We ran rev-vdW-DF2 on the band of the torsion of OH bonded to Hf (one mode per cell) at the reacting site before the step O-Hf(C5H5)(NMe2)(OH)* + H2O → O-Hf(C5H5)(OH)2* + HNMe2 (earlier: HfCp(NMe2)3 binds at O-H and loses NMe2 as HNMe2, then H2O replaces the grafted group's NMe2 with OH, releasing HNMe2) on α-cristobalite SiO₂(101) slab bearing 4.9 single silanols (≡Si-OH) per square nanometer of surface (1.6 nm² supercell) (remark: not checked against measurements; less sure, as it couples to atoms that were held) and found that its infrared intensity (per cell, field normal to the surface) is 41 km/mol.